Computed values

According to r²SCAN, the Ru-Ag compound Ru7Ag (No. 42) (with the lattice vectors of Co7Ag) has a DOS near E_F (about ±0.2 eV) of 0.786 states/eV per atom.